zirconium aluminum carbide Zr3Al3C5 (P63/mmc), (0001) slab
functional: r2SCAN
ΔE_ads(OH) at the r²SCAN level: -2.01 eV
r²SCAN adsorption energy of Cl: -2.54 eV
atomic chlorine adsorption energy minus OH adsorption energy from the r²SCAN meta-GGA: -0.538 eV

KScO2 (R-3m), (10-14) surface
functional: r2SCAN+rVV10
surface energy σ: 0.78 J m-2

rubidium lead oxide Rb2Pb2O3 (I213)
functional: HSE06
theoretical energy band gap: 2.55 eV

CdC5N4H5Cl3 (P21/c)
functional: HSE06
theoretical min. direct gap: 3.23 eV

scandium aluminum boride Sc3AlB4 (Pmmm), (001) slab
functional: r2SCAN
surface energy σ: 1.57 J m-2

C14 Laves phase Au2K
functional: r2SCAN
magnetization M: 0.00 Bohr magnetons per atom

BaMg11Al (C2/m), (041) surface
functional: r2SCAN
surface energy σ: 0.76 J m-2

AlGeO3 (P-31m)
functional: PBEsol
remark: with most of the surface rearranged
Wulff-shape surface energy Σγ_hkl A_hkl/ΣA_hkl: 1.36 J m-2
surface area fraction of the dominant form on the equilibrium crystal shape: 35 %
flatness of the minimum-surface-energy crystal shape: 1.09
elongation of the equilibrium crystal habit: 1
sphericity of the equilibrium crystal shape: 0.97
ΔEf (5 nm particle): -2.194 eV atom⁻¹

pyrochlore Y2Hf2O7 (Fd-3m)
functional: a fit to the RPA's screening (on r2SCAN's bands)
reciprocal screening length: 1.44 Å⁻¹

intermetallic ScZrFe4 (F-43m)
functional: r2SCAN
compression modulus: 131 GPa

strontium calcium copper oxide Sr4Ca11CuO16 (I4/mmm)
functional: r2SCAN0
remark: the magnetic order is undecided
site magnetic moment (max.): 0.78 μB
magnetization: 0.03 T
min(E_non-FM) − EFM: 0.0 meV per magnetic atom

intermetallic Y2Co2In (Cmmm)
functional: r2SCAN
shear modulus: 41 GPa
elastic modulus (E): 104 GPa

Sr23CuSn4O32 (P2/m)
functional: r2SCAN, from the elastic constants
vL (polycrystal): 5.64 km/s
polycrystalline shear wave velocity vs: 3.19 km/s
Debye temperature (TD) derived from the elastic tensor: 409 K

ZrTi5N6 (C2/m)
functional: r2SCAN
density: 5.77 g/cm^3
decomposition energy ΔEd (compound minus competing phases): 39 meV/atom
cohesive energy per atom: 6.73 eV atom⁻¹
density of states at the Fermi energy: 0.42 per eV per atom

intermetallic WRh7 (Cmmm)
functional: r2SCAN
formation energy: -0.17 eV atom⁻¹

perovskite GaYO3 (Pnma)
functional: r2SCAN
self-trapped hole (STH) binding energy: 0.551 eV
STH level depth: 1.80 eV